Simulation summary

terbium chromate(V) [Cmc2₁]; r2SCAN+U; ρ_calc: 6.71 g/cm³; energy above the convex hull of competing phases: 144 meV per atom
Fe₄V₃O₁₃ [R3m]; r2SCAN+U; ρ_calc: 3.39 g/cm³; energy above the convex hull of competing phases: 147 meV per atom
Zr₂CrH₆ [I4/mmm], no spin; DFT-r2SCAN; ρ_calc: 5.62 g/cm³; atomization energy per atom: 3.56 eV/atom; DOS at EF: 0.338 per eV per atom
MnNiBi [P4/nmm]; r2SCAN+rVV10; ρ_calc: 9.86 g/cm³; energy above the convex hull of competing phases: 150 meV per atom; atomization energy per atom: 3.68 eV/atom; DOS at EF: 0.47 per eV per atom
Rb₃Sb₇ [R3̄]; r2SCAN+rVV10; ρ_calc: 4.46 g/cm³; energy above the convex hull of competing phases: 63 meV per atom; atomization energy per atom: 2.50 eV/atom
Mg2Ni3O6(OH)4 [P1], no spin; DFT-r2SCAN; ρ_calc: 4.37 g/cm³; atomization energy per atom: 4.28 eV/atom
CsRbCrO₄ [C2/m]; DFT-r2SCAN; ρ_calc: 3.97 g/cm³; energy above the convex hull of competing phases: 28 meV per atom; atomization energy per atom: 4.46 eV/atom
CrB-type calcium monosilicide; DFT-r2SCAN; ρ_calc: 2.39 g/cm³; energy above the convex hull of competing phases: -64 meV per atom; atomization energy per atom: 3.98 eV/atom; DOS at EF: 0.37 per eV per atom [experimental value: density = 2.39 g/cm³]
Au₂MnIn [Fm3̄m]; DFT-PBE; ρ_calc: 12.81 g/cm³; energy above the convex hull of competing phases: 67 meV per atom; atomization energy per atom: 3.16 eV/atom; DOS at EF: 0.45 per eV per atom
α-calcium pentafluoroaluminate; DFT-r2SCAN; ρ_calc: 2.95 g/cm³; energy above the convex hull of competing phases: 5 meV per atom; atomization energy per atom: 5.46 eV/atom
SrHf(BO3)2 [R-3c]; DFT-r2SCAN; ρ_calc: 5.23 g/cm³; energy above the convex hull of competing phases: -12 meV per atom; atomization energy per atom: 6.96 eV/atom
Gd2Al3Si [R-3m]; DFT-r2SCAN; ρ_calc: 5.97 g/cm³; energy above the convex hull of competing phases: 59 meV per atom; atomization energy per atom: 4.47 eV/atom; DOS at EF: 0.35 per eV per atom